Compound & Case & Method & Remark & C 1s core-level shift with respect to C bound to 3 H and Al in gaseous TMA [eV] \\
\hline
a-SiO2 with F coverage of 4.1 nm⁻² & C atom (in C2H6Al; bonded to 3 H and Al; one of 2 alike) of reacted AlMe3 (split into C2H6Al (on F and O) and CH3 (on Si)), areal coverage of 0.69 per square nanometer & HSE06 ΔSCF on r²SCAN+rVV10 geometries & not checked against measurements; one small patch, and a learned potential made the glass; the surface is metastable, as it has a lower form; other products may be lower & 0.12 \\